{"compound": "cubic cadmium(II) selenide", "space_group": "No. 216", "system": "fluorine at the selenium position, in the growth limit that most favours this defect", "method": "r2SCAN+rVV10 with HSE06 band edges", "defect formation enthalpy with the Fermi energy at midgap [eV]": 0.73}